Simulation summary

Mo(110) whose terrace holds 5.4 Cl atoms per nm², etch step *MoOCl2 + *Cl → MoOCl3(g) (the Mo is an adatom, and takes Cl from the terrace), periodic surface cell, 1.12 nm² in area
functional: rev-vdW-DF2//r2SCAN+rVV10
remark: not checked against measurements
ΔE_r to the lowest-energy adsorbed product found: -0.05 eV

In-Ga-Zn oxide (amorphous, 1:3:6 metal atomic ratio), O atom (bonded to 2 Ga and 1 Zn at 1.84 to 1.95 Å), undefected host, quenched structure no. 2
functional: HSE06 on r2SCAN geometries
remark: such values missed their lab check; a learned potential made the glass
¹⁷O NMR quadrupolar coupling parameter C_Q: 4.95 MHz